Simulation summary

compound & space group & case & functional & remark & result \\
\hline
calcium titanate-type magnesium aluminium oxide & - & thulium on the magnesium site & r2SCAN with HSE06 band edges & further charges may be stable & luminescence band width at 300 K for capture of a hole by the defect with charge 0 0.79 eV \\
Sr2ZnBiP & P21/m & C on P's site & r2SCAN+rVV10 with HSE06 band edges & - & emission linewidth at 300 K for electron capture by the 0 charge state 0.31 eV \\